Calculated properties

r2SCAN gives RbMo6Se7 (R-3) a CIE 1976 lightness of 68, an a* of -1, a CIELAB b* (+ yellow, − blue) of -1 and a chroma C* of 1.

r2SCAN gives the 193Ir Mössbauer spectrum of Sc5IrPd4 (P4/mmm) an Ir isomer shift relative to Ir metal of 1.37 mm/s.

r2SCAN gives RhCu (R-3m) a g(E_F) of 1.13 per eV per atom.

r2SCAN gives CsPdCr2O8 (P-3) an electron band mass of 3.90 m₀.

r2SCAN predicts that CaAuAs (P6_3/mmc) has a shortest Au–As bond length of 2.55 Å and a shortest Ca–As bond length of 3.23 Å.

r2SCAN gives BaLa8Ir5 (C2/m) a shortest La–Ir bond length of 2.83 Å and a shortest Ba–La bond length of 4.28 Å.

r2SCAN+U gives BaCrF5 (C2/c) a per-atom electron population of the occupied Ba(5p) states of 5.9, a centroid of the occupied Ba 5p PDOS (E_VBM = 0) of -10.41 eV, a per-atom electron population of the occupied Cr(3d) states of 3.8, a centroid of the occupied Cr 3d PDOS (E_VBM = 0) of -2.15 eV, a per-atom electron population of the occupied F(2p) states of 5.7 and a centroid of the occupied F 2p PDOS (E_VBM = 0) of -3.46 eV.

r2SCAN gives ZrCuGa (P6_3/mmc) a mean atomic volume of 16.5 Å³ per atom.

HSE06 predicts that VCrRuGa (F-43m) has a calculated electronic band gap of 0.00 eV.

r2SCAN gives MgV4AlC2 (P-6m2) an unscreened Drude ħω_p of 2.87 eV, a minimum unscreened plasma energy over polarizations of 1.86 eV, a lowest bulk plasmon energy of 13.19 eV, a solar absorptance α_s (opaque) of 47 %, a visible transmittance T_vis at a film thickness of 10 nm of 25 % and a width of the energy range where the principal components of Re ε differ in sign of 0.00 eV.

r2SCAN+U+rVV10 gives Rb3CuMn2Br9 (P-3m1) a mean atoms-in-molecules (AIM) basin volume for Rb of 28.3 Å³, a mean atoms-in-molecules (AIM) basin volume for Cu of 11.7 Å³, a mean atoms-in-molecules (AIM) basin volume for Mn of 11.7 Å³ and a mean atoms-in-molecules (AIM) basin volume for Br of 34.6 Å³.

r2SCAN gives Zr2NiGa3 (Cm) a per-atom electron population of the occupied Zr(4d) states of 3.1, an occupied Zr 4d band center relative to the Fermi level of -1.99 eV, a per-atom electron population of the occupied Ni(3d) states of 8.8, an occupied Ni 3d band center relative to the Fermi level of -1.94 eV, a per-atom electron population of the occupied Ga(4s) states of 1.0 and an occupied Ga 4s band center relative to the Fermi level of -7.04 eV.

r2SCAN predicts that Ag2Zn3Al4 (P3m1) has a g(E_F) of 0.29 per eV per atom.

r2SCAN predicts that SrCaAgSi3 (Fmmm) (remark: metallic, and in good metals electrons carry most of the heat) has a ratio of bulk modulus to shear modulus of 1.39, a longitudinal sound velocity of 5.73 km/s, a transverse sound velocity of 3.47 km/s, an average acoustic velocity of 3.84 km/s, a Debye temperature θ_D of 403 K and a κ_ph,min of 0.88 W/mK.

r2SCAN predicts that CaAg2InF8 (P2/m) has a d ln M/d ln V of 0.02 and a bulk modulus B of 90.4 GPa.

r2SCAN gives Sr2AgZn3 (Fmmm) a mean atoms-in-molecules (AIM) basin volume for Sr of 20.9 Å³, a mean atoms-in-molecules (AIM) basin volume for Ag of 31.4 Å³ and a mean atoms-in-molecules (AIM) basin volume for Zn of 26.8 Å³.

HSE06 gives CsAgHgS2 (Cmme) a calculated electronic band gap of 2.29 eV.

r2SCAN+rVV10 gives Ti(IO3)2F2 (P2_1) a shortest I–O bond length of 1.81 Å and a shortest Ti–F bond length of 1.85 Å.

r2SCAN predicts that Ta3AsTe3 (P63/m) has a mean imaginary dielectric constant ε₂ due to interband transitions at wavelengths of 800 to 2500 nm of 21.

r2SCAN predicts that La12Co6Zn (Im-3) has a per-atom electron population of the occupied La(5d) states of 2.3, an occupied La 5d band center relative to the Fermi level of -1.46 eV, a per-atom electron population of the occupied La(4f) states of 0.2, an occupied La 4f band center relative to the Fermi level of -1.17 eV, a per-atom electron population of the occupied Co(3d) states of 7.9 and an occupied Co 3d band center relative to the Fermi level of -1.73 eV.

r2SCAN gives MnPt2Au6 (C2/m) a Mn 3d partial density of states at the Fermi level per eV per Mn atom of 0.16, a Pt 5d partial density of states at the Fermi level per eV per Pt atom of 0.33 and an Au 5d partial density of states at the Fermi level per eV per Au atom of 0.083.

r2SCAN predicts that Gd2Ti4O11 (C2/c) has an electron band mass of 9.30 m₀.

r2SCAN predicts that Ni2ZnGe (Fm-3m) has a mean net atomic charge of Ni from Bader analysis of -0.19 e, a mean net atomic charge of Zn from Bader analysis of 0.38 e and a mean net atomic charge of Ge from Bader analysis of -0.01 e.

r2SCAN gives osarsite (OsAsS) (P21/c) a band gap E_g neglecting spin-orbit coupling (r2SCAN) of 1.27 eV. As measured, OsAsS (P21/c) has an optical gap of 1.3 eV (298 K, approximate, diffuse reflectance).